DFT results

rhombohedral CoFeSi4 in R-3m, #166 / r2SCAN, from the optical spectrum / plasma energy of the free electrons: 4.83 eV
Na7Ca2Pd in P4/nmm / r2SCAN, from the optical spectrum / plasma energy of the free electrons: 4.45 eV
tetragonal Cu3K2Se3 in P4/nmm, #129 / r2SCAN+rVV10, from the optical spectrum / plasma energy of the free electrons: 2.15 eV
monoclinic C6NbTi5 in C2/m, #12 / r2SCAN, from the optical spectrum / plasma energy of the free electrons: 4.65 eV
monoclinic F5Hg2Te in C2, #5, wavelength: 633, thickness: 10 / r2SCAN, from the optical spectrum / plasma energy of the free electrons: 3.06 eV
cubic MoO3Rb in Pm-3m, #221 / r2SCAN, from the optical spectrum / plasma energy of the free electrons: 4.95 eV
hexagonal Al5Zn in P63/mmc, #194 / r2SCAN, from the optical spectrum / plasma energy of the free electrons: 9.13 eV
Ir3Ga3Ge4 in Im-3m / r2SCAN, from the optical spectrum / plasma energy of the free electrons: 3.43 eV